formula, space group, system, functional, bulk resistivity at room temperature [μΩ·cm], lab value
Ga, Cmce, at 5 GPa, DFT-PBEsol, 11.1, "Ga (Cmce) at ambient pressure: resistivity 15.05 μΩ cm (polycrystal, 293 K)"